Formula & Symmetry & Method & Shear modulus [GPa] & Young's modulus [GPa] \\
\hline
Y2Zr2N3 & C2/m & r2SCAN & 105 & 259 \\
1T-TiSe$_{2}$ & - & r2SCAN+rVV10 & 25 & 61 \\